Calculated properties

Formula	Space group	Case	Method	Remark	Result	measured
monoclinic Ag2CO3	-	(010) plane strained biaxially by +0.75%	HSE06	-	lowest optical-branch frequency at the BZ center (negative for an imaginary mode) 17.01 cm⁻¹	-
CrS	P63/mmc	-	PBEsol+DMFT	not the ground state	largest screened d-shell local moment in the paramagnetic phase 2.858 μB; maximum equal-time d-shell moment 3.223 μB	-
Al2Se3	#9	(001) plane strained biaxially by -1%	r2SCAN+rVV10	-	theoretical bandgap 2.5 eV	unstrained Al2Se3 (α, monoclinic, Cc): band gap = 3.1 eV
S	#67	under 1.5 GPa pressure	HSE06+D3	-	theoretical bandgap 1.6 eV	S (Fddd) at ambient pressure: band gap = 2.6 eV (300 K)